Computed values

- clean W(110), tricarbonyl(trimethylenemethane)ruthenium adsorbed on a full inhibitor layer of aniline (bound by aniline → C6H6N* + ½ H2; 2.7 per nm²), less one molecule per cell,, lateral cell area: 1.48 nm²: transition-state theory on rev-vdW-DF2//r2SCAN+rVV10 (remark: not checked against measurements; with estimated vibrations) kB T² d ln k_des/dT for molecular desorption at 250 °C 2.91 eV, lg(k_des/s⁻¹), molecular desorption, T = 150 °C -14.4, lg(k_des/s⁻¹), molecular desorption, T = 250 °C -7.8, lg(k_des/s⁻¹), molecular desorption, T = 350 °C -3.3
- bare TiN(100), reaction C5H9O2* → C5H9O* + O* at a full inhibitor layer of pivalic acid (bound by tBuCOOH → C5H9O2* + ½ H2; 3.9 per nm²), 1.78 nm² cell: r2SCAN+rVV10 (remark: this method missed its lab check on layers' densities and losses; the products may lie far above their lowest places) energy of reaction to the adsorbed products 1.86 eV